First-principles data

At the RPBE//rev-vdW-DF2 level, the reaction Rh(C2H4)2(acac)* → Rh(C2H4)2* + acac* on Rh(211) precovered with 5.6 Al per nm² (1.78 nm² cell, acac: acetylacetonate) (remark: it may split as it lands) shows a barrier height from the adsorbed reactant to the transition state of 0.40 eV.